r2SCAN gives PtIrWNb [Pmmm] a N(E$_F$) of 0.44 per eV per atom. r2SCAN gives RhTaB [Cmcm] a N(E$_F$) of 0.62 per eV per atom. r2SCAN predicts that SrPdGa3 [Cmcm] has a N(E$_F$) of 0.27 per eV per atom. r2SCAN predicts that ReScGe$_2$ [Pbam] has a N(E$_F$) of 0.28 per eV per atom. r2SCAN+U predicts that Ni$_2$MnFe$_3$P$_6$O$_{24}$ [R3] has a N(E$_F$) of 0.24 per eV per atom. r2SCAN predicts that AgCu$_4$Pd [Cmmm] has a N(E$_F$) of 0.28 per eV per atom. r2SCAN+rVV10 gives Bi$_3$SeS$_3$ [P2$_1$/m] a N(E$_F$) of 0.27 per eV per atom. r2SCAN predicts that Ni$_7$Co [P-6m2] has a N(E$_F$) of 1.56 per eV per atom. r2SCAN+rVV10 predicts that Ba3Nb2S7 [I4/mmm] has a N(E$_F$) of 0.23 per eV per atom. r2SCAN predicts that In$_2$NbHf$_3$ [Cmmm] has a N(E$_F$) of 0.69 per eV per atom. r2SCAN predicts that Sr3MgRh3 [Cmcm] has a N(E$_F$) of 0.39 per eV per atom. r2SCAN predicts that CuTiHf$_4$ [P4/mmm] has a N(E$_F$) of 0.79 per eV per atom. r2SCAN gives InAuNb$_2$ [I4/mmm] a N(E$_F$) of 0.67 per eV per atom. r2SCAN predicts that TlLi [Pm-3m] has a N(E$_F$) of 0.33 per eV per atom. r2SCAN gives CuPtPdMn [F-43m] a N(E$_F$) of 0.22 per eV per atom. r2SCAN gives YAu4Zn [C2/m] a N(E$_F$) of 0.35 per eV per atom. r2SCAN gives Pd$_4$ZrHf$_2$Sb$_4$ [Pm] a N(E$_F$) of 0.15 per eV per atom. r2SCAN predicts that Pd$_9$Hf$_2$Ca [P4/mmm] has a N(E$_F$) of 0.25 per eV per atom. r2SCAN predicts that IrMgSc$_2$ [P4/mmm] has a N(E$_F$) of 0.64 per eV per atom. r2SCAN gives Cr$_4$ZnCuSe$_8$ [F-43m] a N(E$_F$) of 0.36 per eV per atom. r2SCAN predicts that NbMnIr2 [P4/mmm] has a N(E$_F$) of 0.69 per eV per atom. r2SCAN predicts that Ga$_2$Cu$_9$Ca$_3$ [Immm] has a N(E$_F$) of 0.41 per eV per atom. r2SCAN predicts that La$_2$CSe [R-3m] has a N(E$_F$) of 0.039 per eV per atom. r2SCAN gives AuBaGe [P-6m2] a N(E$_F$) of 0.79 per eV per atom.